Simulation summary

We ran r2SCAN on ZrIrGe (zirconium iridium germanide) (space group #62) and found that its total DOS at the Fermi energy calculated with SOC is 0.58 per eV per atom.
When Ac3Al4Sn2 intermetallic (space group #12) is calculated with r2SCAN, the reflection dip wavelength λ_dip is 530 nm and the R_min at the reflectivity dip is 47 %.
We ran r2SCAN+rVV10 on C22H26F6N6O8PtS2 (space group #2) and found that its first-neighbor distance r(N–H) is 1.01 Å, its first-neighbor distance r(H–C) is 1.08 Å, its first-neighbor distance r(N–C) is 1.28 Å, its first-neighbor distance r(C–O) is 1.32 Å, its first-neighbor distance r(C–F) is 1.34 Å and its C–C nearest-neighbor distance is 1.39 Å.
We ran r2SCAN+rVV10 on SrSb3 (space group C2/m) and found that its imaginary part of the interband dielectric function at 0.5 eV is 7.9, its imaginary part of the interband dielectric function at 0.75 eV is 8.7, its imaginary part of the interband dielectric function at 1 eV is 7.6, its imaginary part of the interband dielectric function at 1.25 eV is 9.3, its imaginary part of the interband dielectric function at 1.5 eV is 13 and its imaginary part of the interband dielectric function at 2 eV is 19.
When ZrV4Ru5 intermetallic (space group #123) is calculated with r2SCAN, the largest local spin moment inside an integration sphere is 0.58 μB.
When NbIr5Ga4 intermetallic (space group #123) is calculated with r2SCAN, the total DOS at the Fermi energy calculated with SOC is 0.24 per eV per atom.
When C11H14N2OS (space group #2) is calculated with r2SCAN+rVV10, the average Bader volume per C atom is 9.5 Å³, the average Bader volume per H atom is 6.2 Å³, the average Bader volume per O atom is 16.5 Å³, the average Bader volume per N atom is 13.4 Å³ and the average Bader volume per S atom is 30.2 Å³.
When Y3Ge7 (yttrium germanide) (space group #65) is calculated with r2SCAN, the single-crystal elastic constant C11 is 143 GPa, the single-crystal elastic constant C12 is 58.6 GPa, the single-crystal elastic constant C13 is 54.2 GPa, the single-crystal elastic constant C22 is 96.8 GPa, the single-crystal elastic constant C23 is 63.3 GPa and the single-crystal elastic constant C33 is 124 GPa.
We ran r2SCAN+rVV10 on the 119Sn Mössbauer spectrum of Sr2CaSnSe4 (space group P2/m) and found that its Sn Mössbauer isomer shift with respect to CaSnO3 or SnO2 is 4.02 mm/s, its Sn quadrupole splitting is -0.03 mm/s, its EFG tensor eigenvalue Vzz for Sn is 0.32 ×10²¹ V/m² and its Sn-site field-gradient asymmetry parameter is 0.44.
When Sc2Mg2Cu3 intermetallic (space group #166) is calculated with r2SCAN, the average volume per atom is 18 Å3/atom.
When SnMo6Te6 (tin molybdenum telluride) (space group #12) is calculated with r2SCAN+rVV10, the average Bader charge of Sn is 0.73 e, the average Bader charge of Mo is 0.46 e and the average Bader charge of Te is -0.58 e.
We ran r2SCAN on K2HgCl2F2 (space group #55) and found that its c-axis hole effective mass is 0.70 m₀ and its hole effective mass along the a axis is 3.9 m₀.